formula & space group & case & theory & remark & mean density of states in a window of roughly ±0.2 eV centred on E$_{F}$ [states/eV per atom] \\
\hline
MoV$_{2}$S$_{6}$ & C2/m & two-dimensional (2D) nanosheet, 2 layers & vdW-DF2 & doubtful & 0.400 \\
Ir$_{6}$Ta$_{7}$(10$\bar{1}$1) surface & R$\bar{3}$m & 8.9 Å film & HSE03 & - & 0.787 \\